First-principles data

At the GGA-PBEsol level, a slab model of the (110) surface of AlTi4Sb (about 10 Å thick (on the ordered crystal's own axes), with Ta for the outermost Ti) shows a work function of 3.69 eV. At the GGA-PBEsol level, substitutional Sn on the Bi site in orthorhombic CrBiO3 (1 in 8) (remark: not the ground state) shows a net spin moment of the cell of 23 μB and a largest spin moment on one atom of 2.438 μB. At the LDA level, substitutional Rh on the Mg site in wurtzite MgTe (space group No. 186) (1 in 18) shows a net spin moment of the cell of 3 μB and a largest spin moment on one atom of 1.518 μB. According to MACE-MPA-0 (machine-learned potential), tetragonal ZnLaSi (space group No. 119) has a bulk modulus of 70 GPa. According to HSE06, the (0 0 1) facet of tetragonal NiBa2O4 (space group No. 139) (19.3 Å film) (remark: doubtful: the average over energy may be far from the value at the Fermi level itself, and can even change the other way) has a density of states within about 0.2 eV of the Fermi level of 0.330 states/eV per atom. According to r²SCAN, the (0 0 1) facet of tetragonal SnPbSe2 (space group No. 129) (12.1 Å film) has a calculated smallest direct gap of 0.716 eV. According to GGA-PBEsol, a substitutional Er atom in fcc Ir (1 in 27) has a density of states within about 0.4 eV of the Fermi level of 1.089 states/eV per atom, a spin polarisation near the Fermi level of -14.74 % and a largest spin moment on one atom of 2.765 μB. At the PET-OMat-S (machine-learned potential) level, Zn substituting for Cd in BeCd3Te4 (space group P-43m) (1 in 12) shows a substitution energy of 0.00 eV.